Simulation summary

At the PBEsol level, a (010) slab of PdNiGeSi in No. 11 (6.9 Å thick) shows an E_vac − E_F of 4.6 eV.
According to PBEsol, a (010) slab of ZrTiSi4 in No. 38 (7.2 Å thick) has an E_vac − E_F of 4.4 eV.
According to PBE, a (100) slab of TaNbAsP in No. 44 (8.4 Å thick) has an E_vac − E_F of 4.7 eV.
At the PBEsol level, a (001) slab of Fe2Co3 in No. 12 (4.0 Å thick) shows an E_vac − E_F of 4.4 eV.
According to r2SCAN, a (010) slab of CoNiSi2 in No. 31 (5.2 Å thick) has an E_vac − E_F of 5.0 eV.
According to vdW-DF-C09, a (110) surface slab of Li2AgCd (≈9 Å thick, Ag → Au substitution at the outermost Ag sites) has an E_vac − E_F of 3.4 eV.
At the PBE level, a (100) slab of Nb4CN2 in No. 139 (4.4 Å thick) shows an E_vac − E_F of 3.3 eV.
According to PBEsol, the (010) surface of CoPtNi in Imm2 (3.6 Å film) has an E_vac − E_F of 5.0 eV.